1. (110) tetragonal Y4RuNi3 surface (P4/mmm), 7.1 Å film: r²SCAN average nearest-neighbor distance 2.823 Å, slab thickness between the outermost nuclei 4.895 Å, shortest nearest-neighbor distance 2.715 Å
2. RuCo4Ni3 (Pmm2), (110) surface, 4.1 Å film: GGA-PBEsol average nearest-neighbor distance 2.380 Å, slab thickness between the outermost nuclei 1.973 Å, shortest nearest-neighbor distance 2.323 Å
3. (010) orthorhombic WP surface, 8.1 Å film: r²SCAN average nearest-neighbor distance 2.375 Å, slab thickness between the outermost nuclei 6.662 Å, shortest nearest-neighbor distance 2.313 Å
4. Ag3Cd2BiO6 (C2/m), (010) surface, 10.1 Å film: r²SCAN average nearest-neighbor distance 2.104 Å, slab thickness between the outermost nuclei 8.168 Å, shortest nearest-neighbor distance 2.045 Å
5. (110) cubic Pd2ZnIn surface (Fm-3m), 6.7 Å film: r²SCAN average nearest-neighbor distance 2.668 Å, slab thickness between the outermost nuclei 4.927 Å, shortest nearest-neighbor distance 2.610 Å
6. Sr2LaAg6, thin film exposing the (10-10) face, about 14 Å thick ({11-20} on the underlying hexagonal axes), with Au for the outermost Ag: GGA-PBEsol average nearest-neighbor distance 2.877 Å, distance between the outermost atomic planes 11.67 Å, first-neighbor distance from a substitutional site to the film's host atoms 2.718 Å
7. (100) monoclinic Fe8Co2Si surface (C2/m), 13.7 Å film: r²SCAN average nearest-neighbor distance 2.424 Å, slab thickness between the outermost nuclei 13.03 Å, shortest nearest-neighbor distance 2.340 Å
8. (11-20) rhombohedral CaLaAsSe surface (R3m), 8.6 Å film: HSE06 average nearest-neighbor distance 2.886 Å, slab thickness between the outermost nuclei 6.605 Å, shortest nearest-neighbor distance 2.859 Å
9. Be3ZnO4 (I-42m), (100) surface, 6.0 Å film: HSE06 average nearest-neighbor distance 1.585 Å, slab thickness between the outermost nuclei 5.682 Å, shortest nearest-neighbor distance 1.463 Å
10. (100) tetragonal Y4SiAs2Se surface (I-4m2), 8.6 Å film: r²SCAN average nearest-neighbor distance 2.854 Å, slab thickness between the outermost nuclei 5.989 Å, shortest nearest-neighbor distance 2.784 Å
11. (11-20) rhombohedral Pb2TaRuO6 surface (R-3), 5.6 Å film: r²SCAN average nearest-neighbor distance 1.991 Å, slab thickness between the outermost nuclei 4.945 Å, shortest nearest-neighbor distance 1.763 Å
12. (001) orthorhombic PuPt surface (Cmcm), 17.0 Å film: GGA-PBEsol average nearest-neighbor distance 2.841 Å, slab thickness between the outermost nuclei 14.82 Å, shortest nearest-neighbor distance 2.805 Å
13. (110) cubic Pd2Si surface (Fm-3m), 12.0 Å film: r²SCAN average nearest-neighbor distance 2.431 Å, slab thickness between the outermost nuclei 10.04 Å, shortest nearest-neighbor distance 2.402 Å
14. ZrTaRu, thin film exposing the (110) face, about 11 Å thick, with Fe for the outermost Ru: GGA-PBEsol average nearest-neighbor distance 2.596 Å, distance between the outermost atomic planes 9.195 Å, first-neighbor distance from a substitutional site to the film's host atoms 2.435 Å
15. (11-20) hexagonal LaSF surface (P-6m2), 4.1 Å film: HSE06 average nearest-neighbor distance 2.507 Å, slab thickness between the outermost nuclei 2.927 Å, shortest nearest-neighbor distance 2.309 Å
16. (110) tetragonal Zr5RuFe4 surface (P4/mmm), 4.5 Å film: GGA-PBEsol average nearest-neighbor distance 2.484 Å, slab thickness between the outermost nuclei 2.450 Å, shortest nearest-neighbor distance 2.452 Å
17. (100) tetragonal Tl2ZnF4 surface (I4/mmm), 10.3 Å film: HSE06 average nearest-neighbor distance 2.216 Å, slab thickness between the outermost nuclei 8.253 Å, shortest nearest-neighbor distance 1.918 Å
18. (010) monoclinic Pb6S2SeTe3 surface (C2/m), 19.7 Å film: r²SCAN average nearest-neighbor distance 2.959 Å, slab thickness between the outermost nuclei 18.18 Å, shortest nearest-neighbor distance 2.806 Å
19. (001) orthorhombic Fe6CoPd5 surface (Immm), 16.8 Å film: GGA-PBEsol average nearest-neighbor distance 2.531 Å, slab thickness between the outermost nuclei 15.05 Å, shortest nearest-neighbor distance 2.385 Å
20. (100) triclinic BaNi3Ga2 surface (P-1), 8.2 Å film: r²SCAN average nearest-neighbor distance 2.485 Å, slab thickness between the outermost nuclei 7.250 Å, shortest nearest-neighbor distance 2.314 Å
21. (110) monoclinic AuAg6Zn2 surface (C2/m), 11.4 Å film: r²SCAN average nearest-neighbor distance 2.642 Å, slab thickness between the outermost nuclei 10.12 Å, shortest nearest-neighbor distance 2.535 Å
22. Sc3SiSe, thin film exposing the (100) face, about 15 Å thick (on the ordered crystal's own axes), with Ga for the outermost Sc: GGA-PBEsol average nearest-neighbor distance 2.624 Å, distance between the outermost atomic planes 13.18 Å, first-neighbor distance from a substitutional site to the film's host atoms 2.431 Å
23. rhombohedral InSbSeTe2 (R-3m), ultrathin sheet, 1 layer: HSE06+D3 average nearest-neighbor distance 2.912 Å, distance between the outermost atomic planes 6.747 Å, lattice parameter a 4.170 Å
24. (100) tetragonal Rh3In surface (I4/mmm), 7.9 Å film: r²SCAN average nearest-neighbor distance 2.680 Å, slab thickness between the outermost nuclei 6.338 Å, shortest nearest-neighbor distance 2.638 Å
25. MnFeAs (F-43m), (110) surface, 3.8 Å film: GGA-PBEsol (remark: doubtful) average nearest-neighbor distance 2.212 Å, slab thickness between the outermost nuclei 2.123 Å, shortest nearest-neighbor distance 2.158 Å
26. (100) orthorhombic ZrSbSe surface (Immm), 7.5 Å film: GGA-PBEsol average nearest-neighbor distance 2.662 Å, slab thickness between the outermost nuclei 6.336 Å, shortest nearest-neighbor distance 2.485 Å
27. TaNbSi (Fmmm), (110) surface, 8.8 Å film: r²SCAN average nearest-neighbor distance 2.597 Å, slab thickness between the outermost nuclei 7.094 Å, shortest nearest-neighbor distance 2.537 Å
28. PdAl2 (Fm-3m), (110) surface, 6.2 Å film: r²SCAN average nearest-neighbor distance 2.509 Å, slab thickness between the outermost nuclei 4.115 Å, shortest nearest-neighbor distance 2.498 Å
29. (100) tetragonal HfNbSn surface (I4/mmm), 4.0 Å film: r²SCAN average nearest-neighbor distance 2.830 Å, slab thickness between the outermost nuclei 2.864 Å, shortest nearest-neighbor distance 2.716 Å
30. (001) monoclinic NaCdSbS3 surface (C2/c), 16.5 Å film: HSE06 average nearest-neighbor distance 2.533 Å, slab thickness between the outermost nuclei 13.70 Å, shortest nearest-neighbor distance 2.433 Å
31. (100) tetragonal ZrTaC2 surface (P4/nmm), 6.4 Å film: r²SCAN average nearest-neighbor distance 2.143 Å, slab thickness between the outermost nuclei 4.799 Å, shortest nearest-neighbor distance 2.097 Å
32. (100) tetragonal Mg4PdAl surface (I422), 10.1 Å film: r²SCAN average nearest-neighbor distance 2.693 Å, slab thickness between the outermost nuclei 8.519 Å, shortest nearest-neighbor distance 2.593 Å